Calculated properties

At the r2SCAN meta-GGA level, the interface between IrSi and InAlAs2(110) shows an interfacial energy of 1.23 J/m².
According to r2SCAN+rVV10 with HSE06 band edges, InSe(0001) [P6_3/mmc]/RbDyS2(0001) [R-3m] (remark: 4f levels left out) has an E_v(InSe) - E_v(RbDyS2) of -1.26 eV and an E_c(InSe) - E_c(RbDyS2) of -3.28 eV.
According to r2SCAN+rVV10 with HSE06 band edges, NdCuS2(001) [P2_1/c]/LaVO4(001) [P2_1/c] (remark: 4f levels left out) has an E_v(NdCuS2) - E_v(LaVO4) of 3.54 eV and an E_c(NdCuS2) - E_c(LaVO4) of 0.493 eV.
According to r2SCAN+rVV10, a MgAu(111) [Pm-3m]/PtCoO2(0001) [R-3m] junction, coincidence cell 2 has a work of separation W_sep of 3.94 J/m², a smallest cross-interface atomic separation of 2.46 Å and a work function of MgAu minus that of PtCoO2 of -1.72 eV.
At the r2SCAN+rVV10 level, a NiGe(101) [Pnma]/TiN(100) [Fm-3m] junction shows a work of separation W_sep of 1.90 J/m², a smallest cross-interface atomic separation of 1.96 Å and a work function of NiGe minus that of TiN of 1.91 eV.
According to r2SCAN+rVV10, a NbAs(103) [I4_1md]/Al2O3(100) [C2/m] junction has a smallest cross-interface atomic separation of 3.01 Å and an interfacial dipole energy of 0.0811 eV.
According to r2SCAN meta-GGA, Ir2Ta2Sr (I4/mmm, No. 139) has a bulk elastic modulus of 142 GPa.
According to r2SCAN+rVV10, a PdCoO2(01-12) [R-3m]/TiNiSn(110) [F-43m] junction (remark: this method failed a lab check: work of separation) has a work of separation W_sep of 3.26 J/m².
According to r2SCAN+rVV10, a Mg(0001) [P6_3/mmc]/WB2(0001) [P6_3/mmc] junction has a work of separation W_sep of 2.76 J/m², a smallest cross-interface atomic separation of 2.76 Å and a work function of Mg minus that of WB2 of -1.04 eV.
At the r2SCAN+rVV10 level, P42/nmc HgI2(001) on Pn-3m Cu2O(111) shows a work of separation W_sep of 0.574 J/m², a smallest cross-interface atomic separation of 2.25 Å and an interfacial dipole energy of -0.334 eV.
At the r2SCAN with HSE06 band edges level, the interface between ZrGe2 and GaP(100) (remark: this method failed a lab check: a barrier's change between two contacts on one III–V crystal; this method failed a lab check: a barrier's change between two nitrides or other such compounds on Si or Ge) shows a Schottky barrier to the conduction band of 0.992 eV and a Schottky barrier to the valence band of 1.24 eV.
According to r2SCAN+rVV10, an YVO4(100) [I4_1/amd]/LuVO4(100) [I4_1/amd] junction has a work of separation W_sep of 1.64 J/m², a smallest cross-interface atomic separation of 2.23 Å and an interfacial dipole energy of -0.239 eV.